First-principles data

crystal & space group & case & method & remark & result \\
\hline
monoclinic zirconium dioxide & P2$_{1}$/c & Si$_{Zr}$-Sr$_{Zr}$ complex, charge -1, spin 1/2, about C1 symmetry, nucleus: Sr with 8 O at 2.27 to 3.05 Å, part of the defect, 4.59 Å from the atom with the most spin & DD-PBE0 on HSE06 geometries & this charge is never the stable one & C$_{Q}$(⁸⁷Sr) 91.9 MHz; Voronoi spin population of the atom 0.006 electrons \\
tetragonal SrTiO3 & I4/mcm & Cr on Ti's site, charge +1, spin 1/2, about C1 symmetry, nucleus: Sr with 12 O at 2.65 to 2.95 Å, 3.31 Å from the atom with the most spin & DD-PBE0 on HSE06 geometries & some of the distortion may be the host's own & C$_{Q}$(⁸⁷Sr) 7.36 MHz; Voronoi spin population of the atom 0.001 electrons \\
monoclinic HfO2 & P21/c & Sr on Hf's site next to Ta on Hf's site, charge -2, spin 1/2, about C1 symmetry, nucleus: Sr with 7 O at 2.28 to 2.47 Å, part of the defect, 3.32 Å from the atom with the most spin & DD-PBE0 on HSE06 geometries & - & C$_{Q}$(⁸⁷Sr) 41.1 MHz; Voronoi spin population of the atom 0.001 electrons \\
hexagonal lanthana & P$\bar{3}$m1 & Sr$_{La}$-Y$_{La}$ complex, charge 0, spin 1/2, about C1 symmetry, nucleus: Sr with 7 O at 2.42 to 2.88 Å, part of the defect, 2.72 Å from the atom with the most spin & HSE06 & a lower, rearranged state exists & C$_{Q}$(⁸⁷Sr) 53.0 MHz; asymmetry parameter η 0.60; Voronoi spin population of the atom -0.007 electrons; s contribution to the site's PAW-sphere spin magnetisation -0.004 electrons; p-projected spin magnetization within the atom's PAW sphere -0.001 electrons; atomic d spin population ρ$_{d}$ (PAW sphere) -0.005 electrons \\
ordered Hf$_{0.5}$Zr$_{0.5}$O$_{2}$ & Pc & Sr$_{Hf}$-Ti$_{Hf}$ complex, polar orthorhombic phase, Hf and Zr in alternate (001) planes, charge -1, spin 1/2, about C1 symmetry, nucleus: Sr with 8 O at 2.33 to 3.02 Å, part of the defect, 2.33 Å from the atom with the most spin & r2SCAN on HSE06 geometries & this charge is never the stable one; the sign means little, as η is near 1 & C$_{Q}$(⁸⁷Sr) -34.5 MHz \\